Within r2SCAN ΔSCF on r2SCAN+rVV10 geometries, an O atom (bonded to C and Hf; one of 4 alike) of intact adsorbed Hf(OEt)4 on amorphous SiO2 with 4.1 OH per nm² (coverage 0.34 per nm²) (remark: its lab check passed, but had no case like this; one small patch, and a learned potential made the glass; the surface is metastable, as it has a lower form; at best metastable, as a reacted form is lower) is found to have a BE(O 1s) relative to E_vac of the surface prior to adsorption (single-line experimental calibration) of 536.74 eV, an O 1s core-level shift with respect to the substrate line of -1.46 eV, an initial-state part of BE(O 1s) − BE(substrate O 1s) of -1.00 eV and a final-state contribution to the O 1s core-level shift relative to the substrate peak of -0.46 eV.

Within HSE06 ΔSCF on r2SCAN+rVV10 geometries, a surface O atom (bonded to 2 Hf, and to In of the adsorbate; level with the adsorbate-free surface's top heavy atom) beside intact adsorbed InMe3 on bare monoclinic-phase HfO2 (001) substrate (coverage 0.95 per nm²) (remark: its lab check passed, but had no case like this; the surface is metastable, as it has a lower form) is found to have a BE(O 1s) relative to E_vac of the surface prior to adsorption (single-line experimental calibration) of 535.50 eV and an O 1s core-level shift with respect to the substrate line of -0.54 eV.

Within PBEsol ΔSCF on r2SCAN+rVV10 geometries, a surface O atom (bonded to 3 Al; accepting an H bond from O; 2.4 Å below the adsorbate-free surface's top heavy atom) beside intact adsorbed pyridine on hydroxylated α-Al2O3(0001), with 5.1 terminal OH and 5.1 bridging OH per nm² (coverage 0.73 per nm²) (remark: a bond of the surface opens) is found to have a BE(O 1s) relative to E_vac of the surface prior to adsorption (single-line experimental calibration) of 536.48 eV and an O 1s core-level shift with respect to the substrate line of -0.03 eV.

Within PBEsol ΔSCF on r2SCAN+rVV10 geometries, a surface O atom (bonded to 2 Zn, and to Cl of the adsorbate; 1.6 Å below the adsorbate-free surface's top heavy atom) beside reacted ClF3 (split into ClF2 (on O and Zn) and F (on Zn)) on fluorinated wurtzite ZnO(10-10), with 11.9 F per nm² (coverage 0.75 per nm²) (remark: its lab check passed, but had no case like this; the surface is metastable, as it has a lower form; other products may be lower; less sure, as electrons probably drifted into a level that the hole pulls down) is found to have a BE(O 1s) relative to E_vac of the surface prior to adsorption (single-line experimental calibration) of 539.36 eV and an O 1s core-level shift with respect to the substrate line of 2.17 eV.